Computed values

rocksalt rubidium fluoride in Fm-3m
functional: vdW-DF3-opt2
TO phonon at Γ: 162 cm⁻¹
measured: zone-centre TO phonon 154 cm⁻¹ (table mostly at 300 K)

monoclinic Mo2Bi2O9 in P2_1/c
functional: PBE+U
remark: the highest polar mode's
TO phonon at Γ: 898 cm⁻¹

orthorhombic disilver tungstate in Pnn2
functional: B3LYP
remark: the highest polar mode's
TO phonon at Γ: 893 cm⁻¹

trigonal dilithium hexafluorozirconate in P-31m
functional: PBE+D3
remark: the highest polar mode's
TO phonon at Γ: 481 cm⁻¹